Within MACE-MPA-0 (machine-learned potential), AuPd2NiSi4 in Pm is found to have a ΔHf of -0.35 eV per atom. Within LDA, GeSi3C3Sn in P3m1 (remark: doubtful: it includes the strain energy of another functional's geometry) is found to have a ΔHf of 0.03 eV per atom.